HSE06 on r2SCAN geometries gives an O atom (bonded to 1 In, 2 Ga and 1 Zn; 3.08 Å from the defect) at an O vacancy (charge 0; the missing O was bonded to 2 In and 1 Ga; nearest metals Ga at 1.6 Å, In at 1.7 Å, In at 2.5 Å, In at 3.5 Å and In at 3.5 Å) in amorphous InGaZnO4 (cooled at 270 K/ps) (remark: such values missed their lab check; a learned potential made the glass) a nuclear quadrupole coupling constant C_Q of ¹⁷O of -0.57 MHz.